Calculated properties

| Crystal | System | Theory | Remark | Initial-state chemical shift of the Zn 1s binding energy from its mean in the defect-free film [eV] | Change in the atom's initial-state Zn 1s binding energy on introducing the defect [eV] |
|---|---|---|---|---|---|
| amorphous InGaZnO4 | Zn atom (bonded to 4 O; 3.76 Å from the defect) at an O vacancy holding one H (charge +1; as H on metal; the missing O was bonded to 1 Ga and 3 Zn; nearest metals Zn at 1.8 Å, Zn at 1.9 Å, Zn at 2.6 Å, Ga at 3.0 Å and In at 3.4 Å) | r²SCAN | not checked against measurements; a learned potential made the glass; without the cell's charged background, about 0.2 eV higher per unit of positive charge; with the core hole its sign may differ | 0.52 | 0.09 |